Simulation summary

CHCH(CH)O adsorbed on Ir(211) / rev-vdW-DF2 / shortest C-Ir distance (adsorbate C, surface Ir): 2.06 Å / shortest O-Ir distance (adsorbate O, surface Ir): 2.01 Å / d$_{max}$(C-H) within the adsorbate: 1.11 Å / adsorbate C–C bond length: 1.52 Å / carbon–oxygen bond length in the adsorbate: 1.43 Å